Simulation summary

Crystal & Space group & System & Theory & Result \\
\hline
Al7Ta16NbO48 & Fmmm, no. 69 & - & r2SCAN & calculated band gap 0.1 eV \\
Mg7Cd8Zn16SnTe32 & P-42m & - & HSEsol & volume 31 Å³ per atom \\
K2TeSe3 & P213, no. 198 & - & r2SCAN+rVV10 & volume 33 Å³ per atom \\
AgCuCdGeSe4(103) surface & I-4, no. 82 & - & r2SCAN+rVV10 & surface energy 0.5 J/m² \\
GaAlSb2 & I-42d, no. 122 & interstitial H (H_i) & the study of a defect (r2SCAN, against HSE06's band edges) & defect's formation energy in mid-gap, under the growth that favours it 1.69 eV \\
Sb3AsS4Br4(20-1) surface & P1, no. 1 & - & r2SCAN+rVV10 & surface energy 0.2 J/m² \\
CdIn2GeN4 & Pmn21, no. 31 & - & HSE06 & calculated least direct gap 1.44 eV; calculated band gap with spin-orbit coupling 1.44 eV; density 6.86 g/cm³; energy above competing phases 63 meV/atom \\
Hf4SbN4Te & P-3m1 & - & r2SCAN & calculated band gap 0.0 eV \\
SrBeGe & P63/mmc, no. 194 & - & r2SCAN & volume 22 Å³ per atom \\
W10Se19 & Imm2 & - & r2SCAN+rVV10 & density 8.97 g/cm³; energy above competing phases 68 meV/atom; cohesive energy 5.20 eV/atom \\
TlGeCl3 & Pc & carriers: holes & HSE06 with spin-orbit coupling where it matters, averaged at 300 K, over all directions & mean hole mass in HSE06 0.87 mₑ \\
Fe5As2Te2 & P42/m, no. 84 & - & r2SCAN & density 7.07 g/cm³; cohesive energy 3.74 eV/atom; states at Fermi level 0.483 per eV per atom \\
CuHg2Ga(100) surface & I4/mcm, no. 140 & - & r2SCAN & work function 4.2 eV \\
Hf5Sn3 & P63/mcm, no. 193 & - & r2SCAN & shear modulus 53.4 GPa; Young's modulus 140 GPa \\
Ni8Sb11Te5 & R3, no. 146 & - & r2SCAN & shear modulus 56 GPa; Young's modulus 139 GPa \\
AuVO4 & C2/c & - & r2SCAN+U & formation energy -1.4 eV per atom \\